DFT results

Formula  Symmetry  Theory  Result
K2FeGaO4  I-4  r²SCAN+rVV10  largest atomic moment 3.67 μB; magnetisation 0.00 T; lead of parallel spins over the best other order -7 meV per magnetic atom
Ca2Fe3O8  P-1  r²SCAN  largest atomic moment 2.91 μB; lead of parallel spins over the best other order -92 meV per magnetic atom